Task: estimate the PET-OMat-S (machine-learned potential) result for zinc-site mercury (4-fold site) in orthorhombic Ca2 Ga1 Ge4 Zn3 (space group C222) (site fraction 1/9).
Answer: energy of substitution 0.54 eV